Computed values

crystal & symmetry & theory & stiffness matrix element C44 [GPa] & Poisson's ratio (Hill) & polycrystalline P-wave velocity [km/s] & aggregate shear-wave velocity V$_{S}$ [km/s] & Debye temperature from elastic wave velocities [K] \\
\hline
tetragonal Mn$_{7}$Co & I4/mmm & SevenNet-0 (machine-learned potential) & 92.37 & 0.398 & 6.127 & 2.522 & 384.6 \\